Computed values

Task: estimate the RPBE at r²SCAN's lattice result for the (V_{Si} + H_{i}) complex in 4H-SiC (4H, q = -3, Cs symmetry) (remark: further local modes may be missing).
Answer: bond length r(H–C) in the defect centre 1.107 Å

Task: estimate the RPBE at r²SCAN's lattice result for the (V_{C} + H_{i}) complex in cubic diamond (C) (trigonal C_3v center, charge q = -1).
Answer: bond length r(H–C) in the defect centre 1.079 Å